Compound & Space group & System & Method & Remark & Surface energy [J/m2] \\
\hline
B$_2$NP(11$\bar{2}$0) slab & P3m1 & film 5.8 angstroms in thickness & GGA-PBEsol & - & -0.16 \\
sulfur(11$\bar{2}$0) slab & Pm$\bar{3}$m & film 5.3 angstroms in thickness & GGA-PBEsol & - & 0.24 \\
hcp rhenium(11$\bar{2}$0) slab & - & film 11.0 angstroms in thickness & r2SCAN meta-GGA & doubtful: it includes the strain energy of another functional's geometry & 3.24 \\
ordered CdS$_{0.5}$Se$_{0.5}$(11$\bar{2}$0) slab & P3m1 & film 6.4 angstroms in thickness & PET-OMAD-S+D3(BJ) (machine-learned potential) & - & 0.58 \\